{"formula": "Ga1 K1 O6 Ti2", "sg": "Cmcm, #63", "xc": "r2SCAN+rVV10", "formation energy [eV/atom]": -2.89}
{"formula": "Os2 Sn1 Ti1", "sg": "Fm3̄m, #225", "xc": "r2SCAN+rVV10", "formation energy [eV/atom]": -0.33}